{"formula": "θ-tantalum mononitride", "sg": "P6̄m2, no. 187", "xc": "PBEsol", "density [g/cm³]": 15.19, "mean distance to the nearest neighbour [Å]": 2.218, "lattice constant a [Å]": 2.926, "lattice constant c [Å]": 2.874, "mean distance from the Ta site to its 6 nearest neighbours [Å]": 2.218, "measured": "a = 2.933, c = 2.864 Å (WC type, formed under pressure); TaN (hexagonal, P-62m): density = 14.36 g/cm³ (theoretical density)"}
{"formula": "Ga4Al3As7", "sg": "Cm", "case": "Cm order with 52% unlike pairs", "xc": "r2SCAN", "density [g/cm³]": 4.598, "mean distance to the nearest neighbour [Å]": 2.454, "lattice constant a [Å]": 17.46, "lattice constant b [Å]": 4.014, "lattice constant c [Å]": 9.821, "β of the conventional cell [°]": 111.9}
{"formula": "GaAlSb2", "sg": "P3m1", "xc": "PET-OMat-S (machine-learned potential)", "formation energy [eV/atom]": -0.14}
{"formula": "orthorhombic copper diselenide", "xc": "PBEsol", "longest distance from Se to its first shell of neighbours [Å]": 2.524}
{"formula": "tetragonal SnSi₂Ge₃", "sg": "I4̄m2, no. 119", "xc": "LDA", "volume [Å³/atom]": 23.0}
{"formula": "Sn₃S₂Se₄", "case": "2D sheet, both in-plane lattice constants changed by +1.6%", "xc": "optB88-vdW", "remark": "doubtful", "electron effective mass [m_e]": 0.36}
{"formula": "Ti4CrN5", "sg": "I4/m", "xc": "r2SCAN", "formation energy [eV/atom]": -1.73}
{"formula": "tetragonal KNiPS₄", "sg": "P4₂/mnm, no. 136", "case": "+1% biaxial strain parallel to (001)", "xc": "PET-OMat-S (machine-learned potential)", "energy relative to the unstrained cell [meV/atom]": 1.021, "mean in-plane stress, positive in tension [GPa]": 0.577}